Simulation summary

[HSE12s] (11-20) In5N3As2 surface (space group No. 166), slab thickness = 3.5 Å: theoretical band gap = 1.06 eV
[WC] TiV2Se6, neutral vacant selenium site (Va_Se) (next to 2 Ti and 1 V) in a sheet, calculated in a cell of 27 atoms: density of states within about 0.4 eV of the Fermi level = 0.469 states/eV per atom, spin polarisation near the Fermi level = 44.18 %, net spin moment of the cell = 7.978 μB, largest spin moment on one atom = 1.548 μB
[r²SCAN+rVV10] Hf3SnO8 (space group No. 12), neutral vacant hafnium site (Va_Hf) (site 1 of 2), calculated in a cell of 36 atoms: net spin moment of the cell = 4 μB, largest spin moment on one atom = 0.822 μB
[DFT-r2SCAN] SrRhZn (space group No. 62): volume = 21.1 Å³/atom